According to r2SCAN meta-GGA, hexagonal ScTa2AlB4 (space group P63/mmc) has a shear modulus of 189 GPa and a Young's modulus of 439 GPa.

According to r2SCAN meta-GGA, the (221) facet of tetragonal NbFe2Ni8Ga5 (space group P4/mmm) has a surface energy of 1.88 J/m2.

According to r2SCAN+rVV10, the (10-14) facet of rhombohedral NaIrS2 (space group R-3m) has a surface energy of 0.88 J/m2.

At the r2SCAN meta-GGA level, the (001) surface of ZnB6N6 (space group Cm) shows a surface energy of 0.06 J/m2.

At the r2SCAN meta-GGA level, the (210) surface of Nb3Se2S4 (space group P42/n) (remark: perhaps lowered by a distortion) shows a surface energy of 0.48 J/m2.

At the r2SCAN+U level, BaAg23CdNi7F48 (space group P-1) shows a density of 6.09 g/cm³.

According to RPBE, the (110) facet of inverse Heusler Fe2CoSi has an adsorption energy of C by RPBE of 1.53 eV, an adsorption energy of O by RPBE of -0.37 eV and an adsorption energy of C less that of O by RPBE of 1.90 eV.

At the r2SCAN+rVV10 level, Zr8P3S9 (space group R-3m) shows a magnetic moment of 0.00 μB/atom.

According to r2SCAN meta-GGA, orthorhombic zinc metavanadate (space group Cmce) has a hole self-trapping energy of 0.33 eV and a depth of the self-trapped hole's level of 1.18 eV.

At the r2SCAN meta-GGA level, the (10-1) facet of monoclinic Ca2PaN3 (space group C2/c) shows a surface energy of 0.91 J/m2.

According to HSE06 hybrid DFT, tetragonal Ra3Ba4O2(O2)5 (space group I4/mmm) has a formation energy of -1.95 eV/atom.

At the HSE06 hybrid DFT level, monoclinic MgZnGaS3Cl (space group Pc) shows a computed least direct gap of 2.74 eV, a density of 3.12 g/cm³ and an energy above competing phases of 39 meV/atom.

According to r2SCAN meta-GGA, BaSrMgWO6 (space group F-43m) has a shear modulus of 88 GPa and a Young's modulus of 219 GPa.

At the r2SCAN+rVV10 level, the (010) facet of monoclinic RbGaSe2 (space group C2/c) shows an ionization potential of 4.87 eV.

At the r2SCAN meta-GGA level, the (201) facet of alpha′-gallium(III) sulfide (space group Cc) shows a surface energy of 0.43 J/m2.

According to r2SCAN meta-GGA, BaGe (space group P21/c) has a formation energy of -0.66 eV/atom.

At the r2SCAN meta-GGA level, Hf5CuGe3 (space group P63/mcm) shows a shear modulus of 74 GPa and a Young's modulus of 190 GPa.

According to HSE06 hybrid DFT, tetragonal Nd4Si2O7Te2S (space group I41/amd) (remark: 4f levels left out) has a computed band gap of 3.03 eV.

At the r2SCAN meta-GGA level, tetragonal Mg3Pt5Ge (space group P4/nmm) shows a density of 13.07 g/cm³, a cohesive energy of 4.89 eV/atom and a states at Fermi level of 0.227 per eV per atom.

At the r2SCAN+U level, monoclinic PbCu4Co6Mn2O16 (space group C2/m) (remark: with spin-orbit coupling) shows an energy above competing phases of 54 meV/atom.

According to r2SCAN+U, a neutral missing oxygen atom (v_O) in triclinic Li2Mg3Ni2AlO8 (space group P-1) has a change of the net moment by a vacancy of 2 μB.

According to r2SCAN+rVV10, tetragonal Ba3VSe5 (space group I4/mcm) has a formation energy of -1.88 eV/atom.

At the r2SCAN meta-GGA level, monoclinic FeCo2Ge2As4 (space group P21/c) shows a magnetic moment of 0.00 μB/atom.

According to DD-RSH-CAM with spin-orbit coupling, rhombohedral YSiTe3 (space group R-3) has a computed excess of the least direct gap over the band gap by DD-RSH-CAM of 0.35 eV.